At the r2SCAN ΔSCF on r2SCAN+rVV10 geometries level, a surface Mg atom (bonded to 5 O, and to F of the adsorbate; 0.1 Å above the adsorbate-free surface's top heavy atom; one of 2 alike) beside intact adsorbed ClF3 on bare MgO(100) (coverage 0.71 per nm²) (remark: its lab check passed, but had no case like this; its calibration, in a metal, may not carry over; at best metastable, as a reacted form is lower) shows a core-level Mg 2p3/2 binding energy (from the vacuum level of the adsorbate-free surface, calibrated to one measured line) of 53.82 eV.